Calculated properties

BaSrTi2O6 (P4mm), uniaxially strained by -0.8% along [110] by GGA-PBEsol -> electron effective mass 0.57 m_e
Mg2CdBiCl3 (P4/mmm) by PET-OMAD-S (machine-learned potential) -> K0 41 GPa
BiSb3Se2Te4 (Imm2) by PET-MAD-S 1.6 (machine-learned potential) -> formation energy per atom -0.02 eV per atom
In4SbAs3 (P-43m) by PET-MAD-S 1.6 (machine-learned potential) -> calculated Vickers hardness (empirical relation) 3.409 GPa, polycrystalline longitudinal elastic wave velocity vl 3.828 km/s, polycrystalline transverse sound velocity 2.011 km/s, Debye temperature from elastic constants 215.6 K